Simulation summary

ScTiSbO₆ (P4₂nm, no. 102) was studied in r2SCAN+rVV10, where its formation enthalpy equals -2.86 eV per atom. Within r²SCAN, Sr₃LaFe₄Zn₄As₈ (P4mm, no. 99) is found to have a formation enthalpy of -0.69 eV per atom. Gd₂TaO₅ (P4₂/m, no. 84) was studied in r²SCAN, where its formation enthalpy equals -3.43 eV per atom. Within r2SCAN+rVV10, OsSe₆ (P-3, no. 147) is found to have a formation enthalpy of 0.01 eV per atom. SrMnTiN3 (C2/m) was studied in r²SCAN, where its formation enthalpy equals -1.26 eV per atom. CoRh₃O₆ (R3, no. 146) was studied in r2SCAN+U, where its formation enthalpy equals -1.04 eV per atom. Within r²SCAN, Cs₅Pt₄In (I-4, no. 82) is found to have a formation enthalpy of -0.01 eV per atom. Within r2SCAN+U, Li₃₆Ni₉Ge₂O₃₁ (C2, no. 5) is found to have a formation enthalpy of -1.85 eV per atom. BaS3O9 (P2/c) was studied in HSE, where its formation enthalpy equals -1.65 eV per atom. Within r2SCAN+U, spinel Ni₂GeO₄ is found to have a formation enthalpy of -1.59 eV per atom. Within r²SCAN, TiWSi (Fmmm, no. 69) is found to have a formation enthalpy of -0.51 eV per atom. YNiTiS₅ (P3, no. 143) was studied in r2SCAN+rVV10, where its formation enthalpy equals -1.40 eV per atom. Within r²SCAN, SrY₂ZnO₅ (P2₁/c, no. 14) is found to have a formation enthalpy of -3.15 eV per atom. Hf₂TiO₅ (Pbca, no. 61) was studied in r2SCAN+U, where its formation enthalpy equals -3.52 eV per atom. PtSe (P4₂/mmc, no. 131) (treated as non-magnetic) was studied in r2SCAN+rVV10, where its formation enthalpy equals -0.33 eV per atom. Cs₂NaOsO₆ (P1, no. 1) was studied in r²SCAN, where its formation enthalpy equals -1.43 eV per atom.